Computed values

Al8Se5S3 (space group Pm), +2.4% biaxial strain in the (001) plane, other dimensions held by PBE+D3(BJ) -> electron effective mass 0.49 m₀
Tl3Zn3Nd2 (space group Pmmm) by GGA-PBE -> volume per atom 25.0 Å³/atom
wurtzite AlN, +0.75% biaxial strain in the (0001) plane by GGA-PBE -> lattice strain perpendicular to the (0001) planes -0.419 %
ZrTi2N3 (space group Cmmm) by GGA-PBE -> calculated band gap Eg 0.00 eV